Calculations on cubic Ga$_{8}$SbAs$_{7}$ (space group F-43m) with DFT (r2SCAN) yield an average on-site harmonic force constant for gallium of 148 N/m, an average on-site harmonic force constant for antimony of 195 N/m and an average on-site harmonic force constant for arsenic of 173 N/m.
Calculations on monoclinic protactinium oxytribromide (PaOBr$_{3}$) (space group C2/m) with r²SCAN+rVV10 yield an average on-site harmonic force constant for protactinium of 328 N/m, an average on-site harmonic force constant for oxygen of 171 N/m and an average on-site harmonic force constant for bromine of 69 N/m.
Calculations on rhombohedral Cs$_{3}$In$_{2}$Cl$_{9}$ (space group R-3c) with r²SCAN+rVV10 yield an average on-site harmonic force constant for cesium of 25 N/m, an average on-site harmonic force constant for indium of 172 N/m and an average on-site harmonic force constant for chlorine of 65 N/m.
With DFT (r2SCAN), we obtain for LiMnAs (space group P4/nmm) an average on-site harmonic force constant for lithium of 38 N/m, an average on-site harmonic force constant for manganese of 102 N/m and an average on-site harmonic force constant for arsenic of 123 N/m.
With r²SCAN+rVV10, we obtain for cubic Fr$_{2}$LiBiBr$_{6}$ (space group Fm-3m) an average on-site harmonic force constant for francium of 20 N/m, an average on-site harmonic force constant for lithium of 16 N/m, an average on-site harmonic force constant for bismuth of 124 N/m and an average on-site harmonic force constant for bromine of 40 N/m.
Calculations on tetragonal Li$_{2}$CdZrF$_{8}$ (space group I-4) with DFT (r2SCAN) yield an average on-site harmonic force constant for lithium of 70 N/m, an average on-site harmonic force constant for cadmium of 161 N/m, an average on-site harmonic force constant for zirconium of 438 N/m and an average on-site harmonic force constant for fluorine of 118 N/m.
With DFT (r2SCAN), we obtain for Sr2ThH8 (space group Immm) an average on-site harmonic force constant for strontium of 100 N/m, an average on-site harmonic force constant for thorium of 243 N/m and an average on-site harmonic force constant for hydrogen of 49 N/m.
With r²SCAN+rVV10, we obtain for cubic Na$_{6}$SnCl$_{8}$ (space group Fm-3m) an average on-site harmonic force constant for sodium of 35 N/m, an average on-site harmonic force constant for tin of 87 N/m and an average on-site harmonic force constant for chlorine of 43 N/m.
With DFT (r2SCAN), we obtain for orthorhombic GdLu$_{7}$O$_{12}$ (space group I2$_{1}$2$_{1}$2$_{1}$) an average on-site harmonic force constant for gadolinium of 266 N/m, an average on-site harmonic force constant for lutetium of 255 N/m and an average on-site harmonic force constant for oxygen of 178 N/m.
Calculations on tetragonal Sr$_{2}$PtN$_{2}$ (space group I4/mmm) with DFT (r2SCAN) yield an average on-site harmonic force constant for strontium of 95 N/m, an average on-site harmonic force constant for platinum of 269 N/m and an average on-site harmonic force constant for nitrogen of 171 N/m.
Calculations on Nb$_{2}$AlC MAX phase (space group P6$_{3}$/mmc) with DFT (r2SCAN) yield an average on-site harmonic force constant for niobium of 280 N/m, an average on-site harmonic force constant for aluminum of 104 N/m and an average on-site harmonic force constant for carbon of 261 N/m.
With r²SCAN+rVV10, we obtain for HgZnTe2 (space group P-4m2) an average on-site harmonic force constant for mercury of 68 N/m, an average on-site harmonic force constant for zinc of 79 N/m and an average on-site harmonic force constant for tellurium of 114 N/m.